First-principles data

Task: estimate the ωB97M-V//ωB97X-D3(BJ) result for gaseous Co2(CO)8 (name: dicobalt octacarbonyl) (remark: not checked against measurements; spin-contaminated).
Answer: vertical photodetachment energy of the anion 2.63 eV

Task: estimate the ωB97M-V//ωB97X-D3(BJ) result for gaseous NbCl5(NMe3) (name: pentachloro(trimethylamine)niobium) (remark: not checked against measurements; far from the other functionals).
Answer: vertical photodetachment energy of the anion 3.37 eV

Q: What does ωB97M-V//ωB97X-D3(BJ) give for gaseous Ni(PH3) (name: (phosphine)nickel) (remark: not checked against measurements)?
A: The vertical detachment energy (VDE) of the anion as a loosely bound fragment complex is 1.06 eV.

Q: What does r2SCAN-D4//ωB97X-D3(BJ) give for gaseous MnCp(CO)2(PH3) (name: dicarbonyl(cyclopentadienyl)(phosphine)manganese) (remark: not checked against measurements; another form is lower in this method)?
A: The vertical detachment energy (VDE) of the anion as a loosely bound fragment complex is 1.91 eV.